First-principles data

formula, case, functional, remark, result
gaseous Ir(MeCp)2, name: bis(methylcyclopentadienyl)iridium, ωB97M-V//ωB97X-D3(BJ), -, weight of C-centered 2p orbitals in the vertical-ionization hole orbital 52 %; weight of Ir-centered 5d orbitals in the vertical-ionization hole orbital 44 %; RMS radius of the orbital vacated by vertical ionization 2.1 angstrom
gaseous SiHEt3, name: triethylsilane, ωB97M-V//ωB97X-D3(BJ), -, weight of C-centered 2p orbitals in the vertical-ionization hole orbital 65 %; weight of Si-centered 3p orbitals in the vertical-ionization hole orbital 17 %; weight of H-centered 1s orbitals in the vertical-ionization hole orbital 14 %; RMS radius of the orbital vacated by vertical ionization 2.2 angstrom
gaseous n-C3F7, name: heptafluoropropyl radical, ωB97M-V//ωB97X-D3(BJ), -, weight of C-centered 2p orbitals in the vertical-ionization hole orbital 58 %; weight of F-centered 2p orbitals in the vertical-ionization hole orbital 27 %; weight of C-centered 2s orbitals in the vertical-ionization hole orbital 10 %; residual weight of the vertically ionized orbital after projecting out the occupied free-atom shells 6 %; RMS radius of the orbital vacated by vertical ionization 1.4 angstrom
gaseous AlCpMe2, name: (cyclopentadienyl)dimethylaluminium, ωB97M-V//ωB97X-D3(BJ), -, weight of C-centered 2p orbitals in the vertical-ionization hole orbital 91 %; weight of C-centered 2s orbitals in the vertical-ionization hole orbital 4 %; RMS radius of the orbital vacated by vertical ionization 2.3 angstrom
gaseous AlH2Me, name: dihydrido(methyl)aluminium, ωB97M-V//ωB97X-D3(BJ), -, weight of C-centered 2p orbitals in the vertical-ionization hole orbital 54 %; weight of H-centered 1s orbitals in the vertical-ionization hole orbital 26 %; weight of Al-centered 3p orbitals in the vertical-ionization hole orbital 14 %; RMS radius of the orbital vacated by vertical ionization 1.7 angstrom
gaseous MgEtCl, name: chloro(ethyl)magnesium, ωB97M-V//ωB97X-D3(BJ), -, weight of C-centered 2p orbitals in the vertical-ionization hole orbital 68 %; weight of H-centered 1s orbitals in the vertical-ionization hole orbital 11 %; weight of Mg-centered 3s orbitals in the vertical-ionization hole orbital 9 %; weight of Cl-centered 3p orbitals in the vertical-ionization hole orbital 6 %; RMS radius of the orbital vacated by vertical ionization 1.7 angstrom
gaseous CuCp(C2Me2), name: (2-butyne)(cyclopentadienyl)copper, ωB97M-V//ωB97X-D3(BJ), -, weight of C-centered 2p orbitals in the vertical-ionization hole orbital 74 %; weight of Cu-centered 3d orbitals in the vertical-ionization hole orbital 24 %; RMS radius of the orbital vacated by vertical ionization 1.9 angstrom
gaseous CF2=CFCH=CH2, "name: 1,1,2-trifluoro-1,3-butadiene", ωB97M-V//ωB97X-D3(BJ), -, weight of C-centered 2p orbitals in the vertical-ionization hole orbital 80 %; weight of F-centered 2p orbitals in the vertical-ionization hole orbital 16 %; RMS radius of the orbital vacated by vertical ionization 1.9 angstrom
gaseous PdCp(OH), name: (cyclopentadienyl)(hydroxo)palladium, ωB97M-V//ωB97X-D3(BJ), a ground state's spin is unsure, weight of C-centered 2p orbitals in the vertical-ionization hole orbital 47 %; weight of Pd-centered 4d orbitals in the vertical-ionization hole orbital 35 %; weight of O-centered 2p orbitals in the vertical-ionization hole orbital 12 %; residual weight of the vertically ionized orbital after projecting out the occupied free-atom shells 4 %; RMS radius of the orbital vacated by vertical ionization 1.9 angstrom
gaseous SnH3(OSiMe3), name: trihydrido(trimethylsiloxo)tin, ωB97M-V//ωB97X-D3(BJ), -, weight of C-centered 2p orbitals in the vertical-ionization hole orbital 41 %; weight of O-centered 2p orbitals in the vertical-ionization hole orbital 40 %; weight of H-centered 1s orbitals in the vertical-ionization hole orbital 9 %; RMS radius of the orbital vacated by vertical ionization 2.0 angstrom
gaseous ZnCpMe, name: (cyclopentadienyl)(methyl)zinc, ωB97M-V//ωB97X-D3(BJ), -, weight of C-centered 2p orbitals in the vertical-ionization hole orbital 95 %; RMS radius of the orbital vacated by vertical ionization 1.7 angstrom
gaseous In(hfac), name: (hexafluoroacetylacetonato)indium, ωB97M-V//ωB97X-D3(BJ), -, weight of C-centered 2p orbitals in the vertical-ionization hole orbital 56 %; weight of O-centered 2p orbitals in the vertical-ionization hole orbital 38 %; RMS radius of the orbital vacated by vertical ionization 1.7 angstrom
gaseous CHF2, name: difluoromethyl radical, ωB97M-V//ωB97X-D3(BJ), -, weight of C-centered 2p orbitals in the vertical-ionization hole orbital 58 %; weight of F-centered 2p orbitals in the vertical-ionization hole orbital 26 %; weight of C-centered 2s orbitals in the vertical-ionization hole orbital 9 %; residual weight of the vertically ionized orbital after projecting out the occupied free-atom shells 5 %; RMS radius of the orbital vacated by vertical ionization 1.2 angstrom
gaseous BMe3(OH2), name: aquatrimethylboron, ωB97M-V//ωB97X-D3(BJ), -, weight of C-centered 2p orbitals in the vertical-ionization hole orbital 63 %; weight of B-centered 2p orbitals in the vertical-ionization hole orbital 15 %; weight of H-centered 1s orbitals in the vertical-ionization hole orbital 14 %; RMS radius of the orbital vacated by vertical ionization 1.8 angstrom
gaseous GaMe2(nBu), name: butyldimethylgallium, ωB97M-V//ωB97X-D3(BJ), -, weight of C-centered 2p orbitals in the vertical-ionization hole orbital 71 %; weight of H-centered 1s orbitals in the vertical-ionization hole orbital 12 %; weight of Ga-centered 4p orbitals in the vertical-ionization hole orbital 10 %; RMS radius of the orbital vacated by vertical ionization 2.0 angstrom
gaseous AlMe2(OSiH3), name: dimethyl(siloxo)aluminium, ωB97M-V//ωB97X-D3(BJ), -, weight of C-centered 2p orbitals in the vertical-ionization hole orbital 67 %; weight of O-centered 2p orbitals in the vertical-ionization hole orbital 13 %; weight of H-centered 1s orbitals in the vertical-ionization hole orbital 8 %; weight of Al-centered 3p orbitals in the vertical-ionization hole orbital 5 %; weight of C-centered 2s orbitals in the vertical-ionization hole orbital 4 %; RMS radius of the orbital vacated by vertical ionization 2.1 angstrom
gaseous SiH3(iBu), name: isobutylsilane, ωB97M-V//ωB97X-D3(BJ), -, weight of C-centered 2p orbitals in the vertical-ionization hole orbital 62 %; weight of H-centered 1s orbitals in the vertical-ionization hole orbital 17 %; weight of Si-centered 3p orbitals in the vertical-ionization hole orbital 17 %; RMS radius of the orbital vacated by vertical ionization 2.0 angstrom
gaseous GeH3(tBu), name: (tert-butyl)germane, ωB97M-V//ωB97X-D3(BJ), -, weight of C-centered 2p orbitals in the vertical-ionization hole orbital 48 %; weight of H-centered 1s orbitals in the vertical-ionization hole orbital 25 %; weight of Ge-centered 4p orbitals in the vertical-ionization hole orbital 23 %; RMS radius of the orbital vacated by vertical ionization 1.9 angstrom
gaseous SiMe3(acac), name: (acetylacetonato)trimethylsilane, ωB97M-V//ωB97X-D3(BJ), -, weight of C-centered 2p orbitals in the vertical-ionization hole orbital 65 %; weight of O-centered 2p orbitals in the vertical-ionization hole orbital 30 %; RMS radius of the orbital vacated by vertical ionization 1.8 angstrom
gaseous C6H5I, name: iodobenzene, ωB97M-V//ωB97X-D3(BJ), -, weight of C-centered 2p orbitals in the vertical-ionization hole orbital 49 %; weight of I-centered 5p orbitals in the vertical-ionization hole orbital 49 %; RMS radius of the orbital vacated by vertical ionization 2.4 angstrom
gaseous CHFCl, name: chlorofluoromethyl radical, ωB97M-V//ωB97X-D3(BJ), -, weight of C-centered 2p orbitals in the vertical-ionization hole orbital 57 %; weight of Cl-centered 3p orbitals in the vertical-ionization hole orbital 21 %; weight of F-centered 2p orbitals in the vertical-ionization hole orbital 12 %; weight of C-centered 2s orbitals in the vertical-ionization hole orbital 5 %; residual weight of the vertically ionized orbital after projecting out the occupied free-atom shells 4 %; RMS radius of the orbital vacated by vertical ionization 1.4 angstrom
gaseous CHF2CH2, "name: 2,2-difluoroethyl radical", ωB97M-V//ωB97X-D3(BJ), -, weight of C-centered 2p orbitals in the vertical-ionization hole orbital 88 %; weight of F-centered 2p orbitals in the vertical-ionization hole orbital 7 %; RMS radius of the orbital vacated by vertical ionization 1.3 angstrom
gaseous MoPhF5, name: pentafluoro(phenyl)molybdenum, ωB97M-V//ωB97X-D3(BJ), -, weight of C-centered 2p orbitals in the vertical-ionization hole orbital 97 %; RMS radius of the orbital vacated by vertical ionization 1.8 angstrom
gaseous ZnMe(SiMe3), name: methyl(trimethylsilyl)zinc, ωB97M-V//ωB97X-D3(BJ), -, weight of C-centered 2p orbitals in the vertical-ionization hole orbital 37 %; weight of Si-centered 3p orbitals in the vertical-ionization hole orbital 36 %; weight of H-centered 1s orbitals in the vertical-ionization hole orbital 7 %; weight of Si-centered 3s orbitals in the vertical-ionization hole orbital 4 %; weight of Zn-centered 4s orbitals in the vertical-ionization hole orbital 4 %; weight of C-centered 2s orbitals in the vertical-ionization hole orbital 4 %
gaseous Ti(CH2SiMe3)Cl3, name: trichloro(trimethylsilylmethyl)titanium, ωB97M-V//ωB97X-D3(BJ), -, weight of C-centered 2p orbitals in the vertical-ionization hole orbital 65 %; weight of Ti-centered 3d orbitals in the vertical-ionization hole orbital 18 %; weight of Si-centered 3p orbitals in the vertical-ionization hole orbital 6 %; RMS radius of the orbital vacated by vertical ionization 2.0 angstrom
gaseous Si(iPr)4, name: tetraisopropylsilane, ωB97M-V//ωB97X-D3(BJ), -, weight of C-centered 2p orbitals in the vertical-ionization hole orbital 60 %; weight of H-centered 1s orbitals in the vertical-ionization hole orbital 20 %; weight of Si-centered 3p orbitals in the vertical-ionization hole orbital 16 %; RMS radius of the orbital vacated by vertical ionization 2.4 angstrom
gaseous InH2(iPr), name: dihydrido(isopropyl)indium, ωB97M-V//ωB97X-D3(BJ), -, weight of C-centered 2p orbitals in the vertical-ionization hole orbital 52 %; weight of H-centered 1s orbitals in the vertical-ionization hole orbital 27 %; weight of In-centered 5p orbitals in the vertical-ionization hole orbital 15 %; RMS radius of the orbital vacated by vertical ionization 2.0 angstrom
gaseous CMe2, name: dimethylcarbon, ωB97M-V//ωB97X-D3(BJ), a ground state's spin is unsure, weight of C-centered 2p orbitals in the vertical-ionization hole orbital 68 %; weight of C-centered 2s orbitals in the vertical-ionization hole orbital 16 %; weight of H-centered 1s orbitals in the vertical-ionization hole orbital 14 %; RMS radius of the orbital vacated by vertical ionization 1.4 angstrom
gaseous SiCl3(acac), name: (acetylacetonato)trichlorosilane, ωB97M-V//ωB97X-D3(BJ), -, weight of C-centered 2p orbitals in the vertical-ionization hole orbital 45 %; weight of O-centered 2p orbitals in the vertical-ionization hole orbital 26 %; weight of Cl-centered 3p orbitals in the vertical-ionization hole orbital 25 %; RMS radius of the orbital vacated by vertical ionization 2.3 angstrom
gaseous Zn(iPr)2, name: diisopropylzinc, ωB97M-V//ωB97X-D3(BJ), -, weight of C-centered 2p orbitals in the vertical-ionization hole orbital 74 %; weight of H-centered 1s orbitals in the vertical-ionization hole orbital 16 %; weight of C-centered 2s orbitals in the vertical-ionization hole orbital 5 %; residual weight of the vertically ionized orbital after projecting out the occupied free-atom shells 4 %; RMS radius of the orbital vacated by vertical ionization 2.4 angstrom
gaseous acnac, name: the neutral radical of the 4-methylamino-3-penten-2-onato ligand, ωB97M-V//ωB97X-D3(BJ), -, weight of C-centered 2p orbitals in the vertical-ionization hole orbital 52 %; weight of N-centered 2p orbitals in the vertical-ionization hole orbital 30 %; weight of O-centered 2p orbitals in the vertical-ionization hole orbital 13 %; weight of H-centered 1s orbitals in the vertical-ionization hole orbital 4 %; RMS radius of the orbital vacated by vertical ionization 1.9 angstrom
gaseous CuCp(CO), name: carbonyl(cyclopentadienyl)copper, ωB97M-V//ωB97X-D3(BJ), -, weight of C-centered 2p orbitals in the vertical-ionization hole orbital 86 %; weight of Cu-centered 3d orbitals in the vertical-ionization hole orbital 10 %; RMS radius of the orbital vacated by vertical ionization 1.9 angstrom